crystal  space group  case  theory  remark  result  expt.
Ge2NCl  -  ultrathin sheet  GLLB-SC  -  theoretical band gap 1.15 eV  -
MgCu2-type BaPd2  -  -  PET-OMat-S (machine-learned potential)  -  longitudinal speed of sound in a polycrystal 3.462 km/s; transverse speed of sound in a polycrystal 1.725 km/s; elastic Debye temperature 204.6 K  -
ordered Sn0.75Ge0.25S2  -  ultrathin sheet, +1% uniaxial strain along a shortest lattice vector  PBEsol  -  energy relative to the unstrained cell 0.697 meV/atom; uniaxial stress, positive in tension 0.702 N/m  -
Y2Sc2InN5  No. 160  -1.5% biaxial strain in the (11-20) plane  AM05  -  volume 12.5 Å³/atom  -
Ni3PdGe4  Pm  +1.5% shear strain between [001] and [010]  SevenNet-0 (machine-learned potential)  -  energy relative to the unstrained cell 0.310 meV/atom; shear stress 0.458 GPa  -
MnFePt  No. 42  -4.5% uniaxial strain along [001], other dimensions held  PBE  doubtful  energy relative to the unstrained cell 22.00 meV/atom  -
InBAl2N4  No. 111  -  PBEsol  -  density 4.784 g/cm³; mean distance to the nearest neighbour 1.771 Å; lattice constant a 4.376 Å; lattice constant c 4.271 Å; mean distance from the B site to its 4 nearest neighbours 1.650 Å  -
Cu2ZnSnO4  P-3m1  +2.25% biaxial strain in the (0001) plane, other dimensions held  PBEsol  doubtful  density of states within about 0.2 eV of the Fermi level 0.474 states/eV per atom  -
ordered WS0.5Se1.5  No. 156  -  PBE+D3(BJ)  -  density 9.171 g/cm³; mean distance to the nearest neighbour 2.494 Å; lattice constant a 3.247 Å; lattice constant c 25.24 Å; mean distance from the W site to its 6 nearest neighbours 2.504 Å  -
Pd4FePt3  I4/mmm  -  PW91  -  net moment 0.62 μB/atom  -
CoVSe4  No. 65  -  LDA  -  longest distance from Se to its first shell of neighbours 2.401 Å  -
NaYF4  No. 166  +1.5% uniaxial strain along [0001]  PBE  -  lattice constant a 3.934 Å; lattice constant c 19.43 Å; density 3.594 g/cm³; mean distance to the nearest neighbour 2.275 Å; shortest distance from Y to its first shell of neighbours 2.159 Å; longest distance from Y to its first shell of neighbours 2.330 Å  unstrained NaYF4 (β, fluorite structure, Fm-3m): density 3.87 g/cm³ (298 K)
spinel MgGa2O4  -  +2% biaxial strain in the (001) plane  PBE  -  volume 11.0 Å³/atom  -
ordered Hf0.25Ti0.75Si  No. 11  P21/m order with 40% unlike pairs  r2SCAN  -  density of states within about 0.4 eV of the Fermi level 0.350 states/eV per atom; energy relative to the P21/m order with 30% unlike pairs -1.389 meV/atom  -
In3NPAs  No. 156  -1.5% uniaxial strain along [0001]  PBE  -  density of states within about 0.2 eV of the Fermi level 0.121 states/eV per atom; energy relative to the unstrained cell 1.917 meV/atom; uniaxial stress, positive in tension -1.580 GPa  -
ordered In0.5Ga0.5Se  No. 164  -  PET-OMat-S+D3(BJ) (machine-learned potential)  -  volume 27.0 Å³/atom  -
Fe2Co3PtNi6  No. 6  +2% biaxial strain in the (010) plane  PBEsol  -  net moment 1.20 μB/atom  -
Cu3In2ScO6  No. 12  -  PBEsol  -  density 5.876 g/cm³; mean distance to the nearest neighbour 1.901 Å; lattice constant a 14.81 Å; lattice constant b 3.260 Å; lattice constant c 6.873 Å; β of the conventional cell 107.1 °  -
L12 PtNi3  -  on the lattice of PtCu3  PBEsol  -  density of states within about 0.2 eV of the Fermi level 1.659 states/eV per atom; mean Fermi velocity 2.510 10⁵ m/s; spin polarisation near the Fermi level -68.17 %; shear modulus (Hill average) 87.53 GPa; Young's modulus (Hill average) 225.9 GPa; elastic constant C11 257.9 GPa  -
LiScFe2O4  No. 123  at 2 GPa  PBE  -  net moment 0.68 μB/atom  -
Se2MoO9  Cmmm  at 6 GPa  PET-MAD-S 1.6 (machine-learned potential)  -  volume 12.4 Å³/atom  -
B5NP2As2  R3m  -  PBEsol  doubtful: the gap is so narrow that the bands may be crossed or inverted  theoretical smallest direct gap 0.052 eV  -
Hf2Sn2SeS7  P1  -  PET-MAD-S 1.6 (machine-learned potential)  -  volume 20.9 Å³/atom  -
Cr2As  No. 129  -  LDA  doubtful  density of states within about 0.2 eV of the Fermi level 0.818 states/eV per atom; spin polarisation near the Fermi level -35.17 %; largest spin moment on one atom 1.169 μB  ordered moment 1.34 μB (Cu2Sb type, for Cr, site M(II))